According to r²SCAN, hcp niobium metal [#194] (non-spin-polarized) has a calculated band gap of 0.0 eV. Measurements on Nb (Im-3m) find a band gap of 0 eV (a metal, no gap).
At the an optimally tuned hybrid level, LaNd<sub>3</sub>Ga<sub>4</sub>O<sub>12</sub> [#6] (remark: 4f levels left out) shows a calculated band gap of 6.1 eV.